GaY3Se2 (010) (No. 71), 11.5 Å thick; MACE-MPA-0 (machine-learned potential); surface energy σ: 0.7 J/m2
Co4Fe3 (No. 69); SevenNet-0 (machine-learned potential); V/N: 11 Å³ per atom
Ga7P4As3 (No. 8), neutral As-on-Ga antisite defect (As_Ga) (site 7 of 7), 42-atom simulation cell; DFT-r2SCAN; average outward movement of the atoms coordinating the defect site: 0.147 Å; largest atomic shift in the host crystal: 0.277 Å
RhKTe2 (No. 166), substitutional Mn on the Rh site (Mn_Rh), 1 out of 7; r2SCAN+rVV10; substitution energy: 0.1 eV
RhNiCu2Al4 (C2), Pt substituting for Ni, 1 in 4; r2SCAN+rVV10; density of electronic states g(E) within roughly 0.4 eV on either side of the Fermi level: 0.298 states/eV per atom
BeCs2O2 (No. 12), neutral vacancy on the O sublattice (V_O) (next to 2 Be), supercell size: 30 atoms, reference: pure elements; DFT-PBEsol; formation energy E_f: 5.8 eV
AgCu2Ni4Co5 (No. 8); DFT-r2SCAN (remark: doubtful: the cells may differ in a second way, such as a distortion that only some of them made, so their differences needn't come from the stated change); excess enthalpy over a mechanical mixture of Cm Co5Ni4Cu3 and Cm Co5Ni4Ag3: 32.27 meV/atom
CdAgCsTe2 (No. 119), substitutional Bi on the Te site (Bi_Te), doped with 25% bismuth; vdW-DF-C09; computed widest gap in the density of states around E_F: 0.597 eV; computed occupied-unoccupied gap: 0.000 eV